Calculated properties

amorphous InGaZnO4 quenched at 270 K/ps, O atom (bonded to 2 In, 1 Ga and 1 Zn at 1.98 to 2.18 Å), defect-free, melt-quenched sample 3
functional: r²SCAN with semicore states
remark: such values missed their lab check; a learned potential made the glass; the sign means little, as η is near 1
¹⁷O quadrupole coupling constant (C_Q): -1.39 MHz